F_O in amorphous In-Ga-Zn-O (In:Ga:Zn = 10:1:1), Fermi energy set to the CBM, with respect to ½F2 and ½O2 / HSE06 (relaxed in HSE06) (remark: a learned potential made the glass; not checked against measurements; some sites trap no further electrons) / standard deviation of the defect formation energy across sites (q = +1): 0.28 eV
N_O defect in a-Ga-Zn-O (Ga/Zn = 1/1), Fermi energy set to the CBM, with respect to ½N2 and ½O2 / HISS (remark: a learned potential made the glass; not checked against measurements, and a related check on crystals missed; a single hole may be bound too weakly) / standard deviation of the defect formation energy across sites (q = 0): 0.22 eV